Simulation summary

rev-vdW-DF2 gives the formation of Al(CH3CH(CH2)CH3)2Cl* and NiCl* from Al(CH3CH(CH2)CH3)2* and NiCl2* on the Al termination of NiAl(100) a TS Ni···Cl distance (bond cleavage) of 3.90 Å, a forming Al-Cl bond distance at the TS of 3.45 Å, a ν_imag of the transition state (magnitude, slab frozen) of 30 cm⁻¹ and a ZPE correction to E_a,fwd of 0.00 eV.